Simulation summary

rev-vdW-DF2 run on CCO(a) → C2(a) + O(a) on the Mo(111) facet (remark: this method missed its lab check) finished: E_a from the adsorbed reactant = 0.66 eV
RPBE//rev-vdW-DF2 run on BHN(C(CH3)(NCH3))(CH3)* → BN(C(CH3)(NCH3))(CH3)* + H* on the Ru(0001) surface finished: E_a from the adsorbed reactant = 0.23 eV